compound & space group & system & method & remark & result \\
\hline
CLaN2O2Y & No. 156 & - & r2SCAN & doubtful & harmonic average of the effective mass of holes over crystal directions 2.116 mₑ \\
ordered Pb2Bi2Se2.5Te2.5 & No. 6 & - & r2SCAN & - & harmonic average of the effective mass of holes over crystal directions 0.272 mₑ \\
SnPbMg2Se2Te2 & P3m1 & -2% biaxial strain in the (0001) plane & WC & - & harmonic average of the effective mass of holes over crystal directions 0.562 mₑ; E(ε) − E(0) 5.365 meV/atom; half-trace of the in-plane stress tensor (compression negative) -1.408 GPa \\
GeLiRhTi & No. 216 & same cell size and shape as LiHfRhGe & PBEsol & doubtful & harmonic average of the effective mass of holes over crystal directions 0.980 mₑ \\
carbon dioxide-I & - & - & LDA & doubtful & harmonic average of the effective mass of holes over crystal directions 5.193 mₑ \\
RhSbSe4 & C2/m & - & HSE06 & doubtful: the gap is so narrow that the bands may be inverted & harmonic average of the effective mass of holes over crystal directions 0.211 mₑ \\
ClCs2N3 & No. 127 & - & HSE06 & doubtful & harmonic average of the effective mass of holes over crystal directions 2.777 mₑ \\
ordered Sn0.5Ge0.5Si2N4 & No. 6 & under uniaxial strain of -0.5% in the [100] direction & mBJ & doubtful & harmonic average of the effective mass of holes over crystal directions 1.727 mₑ \\
potassium pentaselenide (K2Se5) & No. 12 & pressure: 4 GPa & MGGAC & - & harmonic average of the effective mass of holes over crystal directions 0.415 mₑ \\
C10H10O4Se2 & No. 2 & same cell size and shape as C10H10O4S2 & r2SCAN+rVV10 & - & harmonic average of the effective mass of holes over crystal directions 1.273 mₑ \\
LiS3Ta & No. 62 & (010) in-plane biaxial strain of +3% & r2SCAN & - & harmonic average of the effective mass of holes over crystal directions 1.456 mₑ \\
Pb4Se3Te2Zn & No. 8 & - & PBEsol & doubtful: the gap is so narrow that the bands may be inverted & harmonic average of the effective mass of holes over crystal directions 0.227 mₑ \\